DFT results

With LDA, we obtain for β-NaFeO2-type MgSiN2 (+2% biaxial strain in the (010) plane) a mean atomic volume of 11 Å3/atom.